With r²SCAN, we obtain for a RuO2/6H-SiC (0001) Schottky junction a specific interface energy γi of -3.41 J/m2.